r2SCAN+rVV10 run on Mo(110), with half a layer of O in threefold hollows (2×1), surface O atom (bonded to 3 Mo, and to B of the adsorbate; 0.1 Å above the adsorbate-free surface's top heavy atom) beside intact adsorbed BF3, coverage 0.89 per nm² finished: minimum O–Mo bond length = 2.08 Å, largest bond length d(O–Mo) = 2.21 Å, surface–adsorbate O–B bond length = 1.54 Å